[MACE-MPA-0 (machine-learned potential)] cesium lithium iodide CsLiI2 (space group P4/nmm, #129), neutral I self-interstitial (I_{i}), 64-atom cell, chemical potentials of the pure elements: formation energy E_f = -0.09 eV
[r2SCAN+rVV10+SOC] ZnGa2S2Te2 (space group P1, #1), neutral S monovacancy (V_{S}) (site 2 of 2), 35-atom cell, chemical potentials of the pure elements (remark: doubtful: it includes the strain energy of another functional's geometry): formation energy E_f = 3.03 eV
[DFT (LDA)] SnGe4SiN8 (space group I-4), neutral Si-on-Ge antisite, 28-atom cell, from the pure elements (remark: doubtful: it includes the strain energy of another functional's geometry): formation energy E_f = -2.35 eV
[r2SCAN+rVV10] CrAl2 intermetallic (space group Cmcm, #63), neutral Al monovacancy (V_{Al}) (next to 10 Al and 4 Cr), 48-site supercell, μ_Cr at the Cr-rich limit: formation energy E_f = 0.71 eV
[DFT-PBEsol] HfZr intermetallic (space group P-6m2, #187), neutral Hf monovacancy (V_{Hf}), (0001) biaxial strain ε = +3%, 36-atom cell, Hf-rich limit: formation energy E_f = 2.36 eV
[vdW-DF3-opt1] strontium scandium copper telluride SrScCuTe3 (space group Cmcm, #63), neutral Cu antisite on the Te site (Cu_{Te}) (3-fold site), 36-atom cell, chemical potentials of the pure elements (remark: doubtful: it includes the strain energy of another functional's geometry): formation energy E_f = 3.26 eV
[DFT-r2SCAN] Ti3MoAl2 intermetallic (space group P-3m1, #164), neutral Ti antisite on the Mo site (Ti_{Mo}), 54-atom cell, chemical potentials of the pure elements: formation energy E_f = 0.89 eV
[DFT-PBEsol] Ge10SiC (space group Cm, #8), neutral Ge monovacancy (V_{Ge}) (site 4 of 10), 36-atom cell, chemical potentials of the pure elements: formation energy E_f = 2.19 eV
[DFT-r2SCAN] sodium silver lead chloride Na2AgPbCl6 (space group R3, #146), neutral Ag antisite on the Na site (Ag_{Na}) (site 2 of 2), 30-atom cell, chemical potentials of the pure elements: formation energy E_f = 2.91 eV
[DFT-HSE06] magnesium zinc selenide MgZn2Se3 (space group I-4m2, #119), neutral Cu interstitial (Cu_{i}), 30-atom cell, chemical potentials of the pure elements (remark: doubtful: it includes the strain energy of another functional's geometry): formation energy E_f = 2.59 eV
[DFT-PBEsol] Y8Pt3PSe4 (space group R-3m, #166), neutral Se monovacancy (V_{Se}) (site 2 of 2), 32-atom cell, chemical potentials of the pure elements: formation energy E_f = 4.28 eV
[SOGGA] Pt2NiCu5 intermetallic (space group Pbam, #55), neutral Cu antisite on the Pt site (Cu_{Pt}), 32-atom cell, chemical potentials of the pure elements (remark: doubtful: it includes the strain energy of another functional's geometry): formation energy E_f = 0.51 eV
[DFT (LDA)] alpha-Y2Si2O7, neutral O monovacancy (V_{O}) (site 2 of 14), 44-atom cell, chemical potentials of the pure elements (remark: doubtful: it includes the strain energy of another functional's geometry): formation energy E_f = 6.08 eV
[DFT-PBEsol] ZrSnS4, neutral Zr vacancy in a sheet, 36-atom cell, from the pure elements: formation energy E_f = 6.51 eV
[DFT-HSE06] lithium radium iron fluoride LiRaFeF6 (space group P312, #149), neutral F monovacancy (V_{F}), 27-atom cell, chemical potentials of the pure elements (remark: doubtful: it includes the strain energy of another functional's geometry): formation energy E_f = 4.22 eV
[DFT-PBEsol] calcium palladium sulfide CaPd3S4 (space group Pm-3n, #223), neutral Ca monovacancy (V_{Ca}), 32-atom cell, chemical potentials of the pure elements: formation energy E_f = 6.31 eV
[DFT-HSE06] Y3Fe4Ga4 intermetallic (space group I-42m, #121), neutral Y monovacancy (V_{Y}), 33-atom cell, chemical potentials of the pure elements (remark: doubtful: it includes the strain energy of another functional's geometry): formation energy E_f = 1.80 eV
[DFT-r2SCAN] Ti12InSn3 intermetallic (space group Pmmm, #47), neutral Ti monovacancy (V_{Ti}) (site 3 of 5), 32-atom cell, chemical potentials of the pure elements: formation energy E_f = 1.82 eV
[DFT (LDA)] CrZnSF5 (space group P1, #1), neutral Cr antisite on the Zn site (Cr_{Zn}) (3-fold site), 32-atom cell, chemical potentials of the pure elements (remark: doubtful: it includes the strain energy of another functional's geometry): formation energy E_f = 0.21 eV
[MACE-MPA-0 (machine-learned potential)] iron aluminum germanide FeAlGe (space group I4mm, #107), neutral Ge antisite on the Fe site (Ge_{Fe}), 27-atom cell, chemical potentials of the pure elements: formation energy E_f = 3.25 eV
[r2SCAN+D3(BJ)] vanadium niobium tungsten oxide VNbW2O10 (space group P4mm, #99), neutral O monovacancy (v_{O}) (next to 1 Nb), 28-atom cell, chemical potentials of the pure elements (remark: doubtful: it includes the strain energy of another functional's geometry): formation energy E_f = 5.93 eV
[DFT-HSE06] scandium indium aluminum nitride Sc4In2AlN7 (space group Imm2, #44), neutral In antisite on the Sc site (In_{Sc}) (site 4 of 4), 28-atom cell, chemical potentials of the pure elements (remark: doubtful: it includes the strain energy of another functional's geometry): formation energy E_f = 4.95 eV
[PET-OMAD-S (machine-learned potential)] tungsten titanium tin sulfide WTiSn2S8 (space group C2/m, #12), neutral Sn monovacancy (V_{Sn}), 24-atom cell, chemical potentials of the pure elements: formation energy E_f = 3.07 eV
[DFT-HSE06] Zr4AlGe7 (space group C2), neutral Al-on-Ge antisite (site 5 of 5), 48-atom cell, from the pure elements (remark: doubtful: it includes the strain energy of another functional's geometry): formation energy E_f = 0.17 eV